First-principles data

Formula; Space group; Theory; ε_elec from r2SCAN
α-caesium perrhenate; I41/amd, #141; DFT-r2SCAN; 2.52
monoclinic Cu2MgIn2S5 (copper magnesium indium sulfide); Cm, #8; DFT-r2SCAN; 7.35
hexagonal Y2Si3O9; P63/mcm, #193; DFT-r2SCAN; 2.86
rhombohedral Sr6BiAl(BO3)6; R-3, #148; DFT-r2SCAN; 3.18
Sc2Si3O9; P63/mcm; DFT-r2SCAN; 3.15
huntite-type YGa3(BO3)4; R32; DFT-r2SCAN; 3.33
monoclinic zinc tungsten oxide; -; DFT-r2SCAN; 4.90
tetragonal YCuOSe; P4/nmm, #129; DFT-r2SCAN; 7.00
Cu2Al2SeS3; C2; DFT-r2SCAN; 6.14
orthorhombic lithium metathiogermanate; Cmc21, #36; DFT-r2SCAN; 4.37
ZrS3; P21/m; DFT-r2SCAN; 6.98
Nd3TaO7; Cmcm; DFT-r2SCAN; 4.46